{"formula": "AlMg14Sb", "sg": "Amm2", "xc": "DFT-r2SCAN", "formation energy from the elements [eV per atom]": 0.0}
{"formula": "F2Fe2HO3P", "sg": "Pnma", "xc": "r²SCAN+U", "formation energy from the elements [eV per atom]": -2.0}
{"formula": "CuPd2", "sg": "P6_3/mmc", "xc": "DFT-r2SCAN", "formation energy from the elements [eV per atom]": 0.0}
{"formula": "GeTi2", "sg": "I4/mcm", "xc": "DFT-r2SCAN", "formation energy from the elements [eV per atom]": -0.6}
{"formula": "DySe2Tl", "sg": "R-3m", "xc": "r²SCAN+rVV10", "formation energy from the elements [eV per atom]": -1.6}
{"formula": "CaAgAu2Ga", "sg": "I-4m2", "xc": "DFT-r2SCAN", "formation energy from the elements [eV per atom]": -0.5}
{"formula": "Ba2GeSi", "sg": "Amm2", "xc": "DFT-r2SCAN", "formation energy from the elements [eV per atom]": -0.6}
{"formula": "MgZrRhGa", "sg": "F-43m", "xc": "DFT-r2SCAN", "formation energy from the elements [eV per atom]": -0.6}
{"formula": "Br3FIn4", "sg": "Pmn2_1", "xc": "r²SCAN+rVV10", "formation energy from the elements [eV per atom]": -1.0}
{"formula": "MnO6PdTe", "sg": "P-31c", "xc": "r²SCAN+U", "formation energy from the elements [eV per atom]": -1.2}
{"formula": "La2MoC2", "sg": "P42/mnm", "xc": "DFT-r2SCAN", "formation energy from the elements [eV per atom]": -0.3}
{"formula": "CoO4V", "sg": "Cmcm", "xc": "r²SCAN+U", "formation energy from the elements [eV per atom]": -1.8}
{"formula": "Cl7Rb3Tc", "sg": "Cm", "xc": "r²SCAN+rVV10", "formation energy from the elements [eV per atom]": -1.8}
{"formula": "DyGeLi", "sg": "P-62m", "xc": "DFT-r2SCAN", "formation energy from the elements [eV per atom]": -0.8}
{"formula": "Se5TeY6", "sg": "C2/m", "xc": "r²SCAN+rVV10", "formation energy from the elements [eV per atom]": -1.9}
{"formula": "Ba2CuZn", "sg": "P6_3/mmc", "xc": "r²SCAN+rVV10", "formation energy from the elements [eV per atom]": -0.1}
{"formula": "F6HgNaRb", "sg": "P312", "xc": "DFT-r2SCAN", "formation energy from the elements [eV per atom]": -1.9}
{"formula": "NaAgMnBr4", "sg": "Imma", "xc": "r²SCAN+U+rVV10", "formation energy from the elements [eV per atom]": -1.1}
{"formula": "Am2Ce5O13", "sg": "R3m", "xc": "DFT-r2SCAN", "formation energy from the elements [eV per atom]": -3.6}
{"formula": "Rb2NiFeS4", "sg": "Fddd", "xc": "r²SCAN+rVV10", "formation energy from the elements [eV per atom]": -0.9}
{"formula": "AuCuGa", "sg": "I4mm", "xc": "DFT-r2SCAN", "formation energy from the elements [eV per atom]": -0.1}
{"formula": "CoIr", "sg": "Cm", "xc": "DFT-r2SCAN", "formation energy from the elements [eV per atom]": 0.0}
{"formula": "Cu2S4Tl2Zr", "sg": "C2/m", "xc": "DFT-r2SCAN", "formation energy from the elements [eV per atom]": -0.9}
{"formula": "ordered SrAu2Ga1.5Al0.5", "sg": "P-4m2", "xc": "DFT-r2SCAN", "formation energy from the elements [eV per atom]": -0.7}